Computed values

[r2SCAN+rVV10] CsHfZrTi4GaSi9Te2 [Pmm2]: G-modulus = 75 GPa, tensile modulus = 178 GPa
[DFT-r2SCAN] Zr2TiO6 [No. 136]: G-modulus = 104 GPa, tensile modulus = 270 GPa
[r2SCAN+rVV10] (NH4)4Rb4NaCd6InF24 [P-1]: G-modulus = 23 GPa, tensile modulus = 61 GPa
[r2SCAN+rVV10] CsBa16O16 [No. 65]: G-modulus = 13 GPa, tensile modulus = 32 GPa
[DFT-r2SCAN] ZnAl2 [No. 164]: G-modulus = 20 GPa, tensile modulus = 56 GPa
[DFT-r2SCAN] W7Rh2Ga [No. 123]: G-modulus = 125 GPa, tensile modulus = 327 GPa
[r2SCAN+rVV10] cristobalite-type BAsO4: G-modulus = 47 GPa, tensile modulus = 112 GPa
[r2SCAN+U] Cu3MoO4 [No. 2]: G-modulus = 27 GPa, tensile modulus = 75 GPa